r2SCAN predicts that neutral antisite antimony on the silver sublattice (Sb_Ag) in palladium silver antimonide Pd6AgSb (No. 123) (32-atom supercell) has a mean outward shift of the defect site's first shell of neighbours of -0.020 Å and a largest shift of a host atom of 0.049 Å. r2SCAN predicts that neutral antisite niobium on the copper sublattice (Nb_Cu) in Nb-Rh-Cu compound NbRh2Cu (No. 123) (32-atom supercell) has a mean outward shift of the defect site's first shell of neighbours of 0.049 Å and a largest shift of a host atom of 0.054 Å. r2SCAN gives a neutral missing platinum atom (V_Pt) (next to 3 Al, 5 Cu and 3 Pt) in Pt-Cu-Al compound Pt4Cu3Al3 (No. 1) (30-atom supercell) a mean outward shift of the defect site's first shell of neighbours of -0.124 Å and a largest shift of a host atom of 1.743 Å. PBEsol gives a neutral missing palladium atom (V_Pd) in FNPd (No. 2) (36-atom supercell) a mean outward shift of the defect site's first shell of neighbours of 0.244 Å and a largest shift of a host atom of 0.792 Å. r2SCAN predicts that a neutral missing calcium atom (V_Ca) (6-fold site) in Ca-Pd-Ni compound CaPdNi2 (No. 166) (36-atom supercell) has a mean outward shift of the defect site's first shell of neighbours of -0.109 Å and a largest shift of a host atom of 0.264 Å. r2SCAN predicts that a neutral C-on-N antisite (site 2 of 2) in Nb8CN3 (P-3m1) (48-atom cell) has a mean outward shift of the defect site's first shell of neighbours of 0.005 Å and a largest shift of a host atom of 0.011 Å. r2SCAN predicts that a neutral missing carbon atom (V_C) in C3NSc8 (No. 166) (24-atom supercell) has a mean outward shift of the defect site's first shell of neighbours of 0.075 Å and a largest shift of a host atom of 0.077 Å. r2SCAN predicts that a neutral missing platinum atom (V_Pt) in Rh-Pt-Al compound Rh3PtAl4 (No. 123) (32-atom supercell) has a mean outward shift of the defect site's first shell of neighbours of -0.042 Å and a largest shift of a host atom of 0.070 Å.